Calculated properties

| Compound | System | Functional | Remark | Result |
|---|---|---|---|---|
| PH2 adsorbed on Si-terminated IrSi(011) (axes b < a < c) | - | rev-vdW-DF2 | - | sum of net atomic Bader charges over the adsorbate 0.19 e; work-function difference between the surface with and without the adsorbate, one adsorbate per 1.57 nm² -0.29 eV; ω_max of the adsorbate (harmonic) 2344 cm⁻¹ |
| SiMeCl3 adsorbed on hydroxylated monoclinic HfO2(-111), with 2.3 terminal OH and 2.3 bridging OH per nm² | coverage 0.76 per nm², intact | r2SCAN+rVV10 | at best metastable, as a reacted form is lower in r2SCAN+rVV10 | adsorbate charge state from Bader charge analysis (net charge, electron gain negative) 0.07 e; adsorption-induced vacuum level shift 0.06 eV |
| atomic O adsorbed on α-cristobalite SiO2(101) with 2.4 OSiMe3 and 2.4 OH per nm² | coverage 0.61 per nm² | r2SCAN+rVV10 | distant slab atoms move, so it may depend on the cell's size; one of several forms of this termination; at best metastable, as a reacted form is lower in r2SCAN+rVV10; a bond of the surface opens | adsorbate charge state from Bader charge analysis (net charge, electron gain negative) -0.85 e; adsorption-induced vacuum level shift -0.04 eV; absolute value of the Hirshfeld magnetic moment on the adsorbate 0.00 Bohr magnetons |
| AlH(iPr-amd) adsorbed on Cu(111) | iPr-amd: N,N'-diisopropylacetamidinate | rev-vdW-DF2 | - | sum of net atomic Bader charges over the adsorbate 0.61 e; work-function difference between the surface with and without the adsorbate, one adsorbate per 1.41 nm² -1.35 eV; ω_max of the adsorbate (harmonic) 3067 cm⁻¹ |
| Si(100)-(2×1) with one F on each dimer atom and adsorbed TaCl5 | coverage 0.85 per nm², intact | r2SCAN+rVV10 | - | adsorbate charge state from Bader charge analysis (net charge, electron gain negative) 0.04 e; adsorption-induced vacuum level shift -0.34 eV |
| AlMe2Cl adsorbed on AlN(10-10), with one F on each top Al and one H on each top N | coverage 1.08 per nm², intact | r2SCAN+rVV10 | - | adsorbate charge state from Bader charge analysis (net charge, electron gain negative) 0.08 e; adsorption-induced vacuum level shift 0.18 eV |
| CF3C(O)2CC(CF3)O on Rh(211) | - | rev-vdW-DF2 | - | sum of net atomic Bader charges over the adsorbate -1.44 e; work-function difference between the surface with and without the adsorbate, one adsorbate per 1.78 nm² 0.34 eV; ω_max of the adsorbate (harmonic) 1437 cm⁻¹ |
| MgCp2 adsorbed on bare Co(0001) | coverage 1.19 per nm², intact | r2SCAN+rVV10 | partly dissociated, with a bond stretched by over 18%; at best metastable, as a reacted form is lower in r2SCAN+rVV10 | adsorbate charge state from Bader charge analysis (net charge, electron gain negative) 0.20 e; ΔΦ_ads -1.49 eV; absolute value of the Hirshfeld magnetic moment on the adsorbate 0.14 Bohr magnetons |
| PO adsorbed on Si-terminated NbSi2(10-12) | - | rev-vdW-DF2 | some starts fell apart, so it may be short-lived | sum of net atomic Bader charges over the adsorbate -1.47 e; work-function difference between the surface with and without the adsorbate, one adsorbate per 1.53 nm² 0.00 eV; ω_max of the adsorbate (harmonic) 503 cm⁻¹ |
| Si-terminated NiSi2(111) slab carrying adsorbed Ni(CH3N(CH3)CH2CHN(CH3)CH3) | - | rev-vdW-DF2 | - | sum of net atomic Bader charges over the adsorbate -0.68 e; work-function difference between the surface with and without the adsorbate, one adsorbate per 1.15 nm² -1.63 eV; ω_max of the adsorbate (harmonic) 3038 cm⁻¹ |
| MoF4 on the (110) surface of molybdenum precovered with 8.0 oxygen atoms per nm² | 1.12 nm² cell | rev-vdW-DF2 | the layer rearranges into a higher form than its reference, and a lower one may exist | sum of net atomic Bader charges over the adsorbate -1.26 e; work-function difference between the surface with and without the adsorbate 0.26 eV; ω_max of the adsorbate (harmonic) 538 cm⁻¹ |
| AlCl3 over hydroxylated h-La2O3(0001) (hexagonal, 10.0 OH per nm²) | coverage 0.83 per nm², intact | r2SCAN+rVV10 | partly dissociated, with a bond stretched by over 18%; one of several forms of this termination; the surface is metastable, as it has a lower form; a bond of the surface opens | adsorbate charge state from Bader charge analysis (net charge, electron gain negative) 0.08 e; adsorption-induced vacuum level shift 2.20 eV |